crystal, case, method, remark, "E_f(E_F,electrode) relative to molecular O2 and molecular N2 [eV]"
O substituting for N in a TiN(111)/monoclinic HfO2(001)/TiN(111) stack, "site 0.8 Å from the electrode's outer plane (interface 1), 6 Ti neighbours, 6.3×10¹³ /cm²", HSE06, one site in one model; the defect moves or rebonds away from this site; far spins add noise; not checked against measurements, -1.47